We ran RPBE ΔSCF on r2SCAN+rVV10 geometries on a surface Co atom (bonded to 9 Co, and to 2 C and Co of the adsorbate; 0.3 Å above the adsorbate-free surface's top heavy atom) beside the adsorbed product of the step CCTBA → CO* + C11H10Co2O5* (CCTBA dissociates at its Co-C bond) on Co(0001) (clean surface) (coverage 1.19 × 10¹⁴ cm⁻²) (remark: its lab check passed, but had no case like this; its calibration, in a metal, may not carry over; the product may have lower forms; about the mean of a spin-split line) and found that its EB(Co 2p3/2) (EF = 0, calibrated to one experimental line) is 777.95 eV.